Q: What does a learned potential (on structures that it relaxed and DFT didn't) give for Na2ZnSiO4 in Pc (ion: Na, by: vacancy, directions: 1)?
A: The migration barrier for Na by vacancies along the easiest path, by a learned potential is 0.34 eV.

Task: estimate the a learned potential (on structures that it relaxed and DFT didn't) result for Na$_3$MgNbO$_5$ in C2/m (ion: Na, by: vacancy, directions: 1).
Answer: migration barrier for Na by vacancies along the easiest path, by a learned potential 0.93 eV

Task: estimate the a learned potential (on structures that it relaxed and DFT didn't) result for Na2Mg2TeO6 in C2221 (ion: Na, by: vacancy, directions: 1).
Answer: migration barrier for Na by vacancies along the easiest path, by a learned potential 0.07 eV